Calculated properties

InGaZnO4 in the amorphous state, O atom (neighbours Ga at 1.85 Å (which has 4 O), In at 2.13 Å (5 O), In at 2.22 Å (6 O)), quenched structure 1 without defects, reorganized into a lower-energy form, spectrum broadened by 1 eV, energy scale aligned using the measured ZnO peak | LAK with a full core hole on r2SCAN geometries (remark: not checked against measurements; a learned potential made the glass) | O K-edge XAS peak cross-section (1st of 3 peaks) 1.22 Mb | oxygen K-edge photoabsorption cross section at peak 2 of 3 0.69 Mb | maximum cross-section of the 3rd of 3 peaks in the O K-edge absorption spectrum 0.54 Mb
monoclinic Ga2O3, Ti_Ga defect, 4i Wyckoff site, 6 O neighbours, mean distance 2.00 Å | DD-RSH-CAM (remark: less sure for a partly filled d or f shell; the host's gap may be too wide; this method missed its lab check) | trap level E_t − E_v (0/+) 4.26 eV | trap depth E_c − E_t (0/+) 1.49 eV
diamond cubic Si, Pd_Si defect, overall spin moment 0 μB when the defect charge is +2, 1 μB when it is +1 | r2SCAN (remark: one charge would lose its carrier to a band; such values missed their lab check) | Franck–Condon energy E_FC in final charge state +2, from the ground-state geometry of initial charge state +1 0.10 eV | Huang–Rhys factor S for relaxation in charge state +2 from the geometry of charge state +1 6.2 | energy of the effective phonon mode at charge +2, 1D configuration coordinate for the +2/+1 transition 15 meV | Franck–Condon energy E_FC in final charge state +1, from the ground-state geometry of initial charge state +2 0.04 eV | Huang–Rhys factor S for relaxation in charge state +1 from the geometry of charge state +2 2.3 | energy of the effective phonon mode at charge +1, 1D configuration coordinate for the +2/+1 transition 15 meV
unsupported (112) nanosheet comprising 8 cationic layers of t-HfO2 (P42/nmc), orientation given for a 3.6 × 3.6 × 5.2 Å bulk cell, each surface with 3 NH in place of 3 O per 36 Å² | r2SCAN on r2SCAN+rVV10 geometries (remark: not checked against measurements) | specific surface energy (mean of both faces, relative to the crystal and free NH3 and H2O at 0 K) 2.91 J/m^2 | energy above the monoclinic bulk (space group P21/c), with NH3 and H2O referenced to the free molecules at 0 K 973.9 meV per cation | bulk energy of the parent phase with respect to monoclinic P21/c bulk 147.5 meV per cation | reaction energy ΔE per replacement of O with NH on the pristine film, consuming NH3 and releasing H2O (negative if favourable) 0.816 eV